| formula | space group | system | method | lattice thermal conductivity (a) [W/(m K)] | lattice thermal conductivity (b) [W/(m K)] | lattice thermal conductivity (c) [W/(m K)] |
|---|---|---|---|---|---|---|
| orthorhombic ZnGaCrO4 | Imma | evaluated at temperature T = 600 K | r²SCAN+U | 12 | 13 | 12 |